Computed values

* BaSr2Ti3O9 (P-3m1): PBEsol+U (remark: doubtful) hole effective mass mh* harmonically averaged over directions 1.098 mₑ